Simulation summary

GeTiO4 (P63mc) | DFT-PBEsol | total energy with respect to the P-6m2-ordered phase: -13.02 meV per atom
HfZrN2 (P-1) | PET-MAD-S 1.6 (machine-learned potential) | total energy with respect to the P-6m2-ordered phase: 2.569 meV per atom
LiPb (Fdd2) | PBE+D3(BJ) (remark: doubtful) | total energy with respect to the P-6m2-ordered phase: -2.242 meV per atom
2H-WSSe | optB88-vdW (remark: doubtful: it includes the strain energy of another functional's geometry) | total energy with respect to the P-6m2-ordered phase: -7.509 meV per atom